r²SCAN gives wurtzite OZn (P63mc) an energy to dissolve one formula unit of the magnesium compound in the host of 196 meV per formula unit, an energy to dissolve one formula unit of the host in the rock-salt magnesium compound of 180 meV per formula unit and an energy of the random half-and-half alloy on the host's lattice, above the two compounds of 106 meV per formula unit.